At the AM05 level, rhombohedral Al₅N₂P₂As in R3m, No. 160 shows a density of states within about 0.4 eV of the Fermi level of 0.070 states/eV per atom.
According to PBEsol, a neutral Sn vacancy (VSn) in A15 SnZr₃ (supercell of 32 atoms) has a density of states within about 0.4 eV of the Fermi level of 1.280 states/eV per atom.